DFT results

Crystal & Space group & Case & Method & Remark & Result \\
\hline
(0001)-oriented In2S3 surface & R-3c & 8.9 Å thick layer & PBE & - & mean NN distance 2.601 Å; slab thickness between the outermost nuclei 6.083 Å; minimum interatomic distance 2.536 Å \\
GeSi3 & R3 & Bi substituting for Ge (site 2 of 3), 1 in 6 & PBEsol & - & substitution energy 1.37 eV \\
Fe2CuO4 & I4_1/amd & Na substituting for Cu (NaCu), 1/4 substitution & PW91 & - & electronic DOS in a window of about ±0.4 eV centered on the Fermi energy 0.745 states/eV per atom; spin polarization near the Fermi level -92.24 %; net spin magnetisation per cell 12 Bohr magnetons; maximum local spin moment 1.393 Bohr magnetons \\
C15 CaAl2 & Fd-3m & neutral Al-on-Ca antisite, 24-atom cell, Al-rich & PBE & - & formation enthalpy 0.60 eV \\
Bi2Sb2SeTe5 & Cm & neutral missing Bi atom (VBi) (site 2 of 2), vs. pure elements, 30 atoms/cell & LDA & doubtful: it includes the strain energy of another functional's geometry & formation enthalpy 2.66 eV \\
(11-20)-oriented AlInPSb surface & R3m & 6.3 Å thick layer & PBEsol & - & E_surf 0.49 J m-2 \\
(11-20)-oriented ZnHgTe2 surface & R3m & 4.4 Å thick layer & HSE06 & - & VBM depth below vacuum 5.66 eV \\
Ti2SiGe3 & C2 & - & PBEsol & - & a 4.933 Å; unit cell dimension b 8.446 Å; lattice constant c 4.989 Å; calculated density 6.277 g cm⁻³; mean NN distance 2.588 Å; interaxial angle β in the conventional cell 119.6 ° \\
ZrAg & R-3m & Sc substituting for Zr, 1 in 16 & PET-OMAD-S (machine-learned potential) & - & substitution energy -0.16 eV \\
MoTaS3Te & P3m1 & neutral Te antisite on the Mo site (TeMo), vs. pure elements, 24 atoms/cell & MACE-MPA-0 (machine-learned potential) & doubtful: it includes the strain energy of another functional's geometry & formation enthalpy 4.22 eV \\
GaIn3As4 & Amm2 & neutral missing As atom (VAs) (next to 2 Ga and 2 In), 32-atom host supercell & PBEsol & - & calculated energy gap between occupied and unoccupied states 0.000 eV \\
Ga2NAs & R3m & neutral H interstitial (H_i), 28-atom host supercell & PBE & - & largest host-atom relaxation distance 0.686 Å \\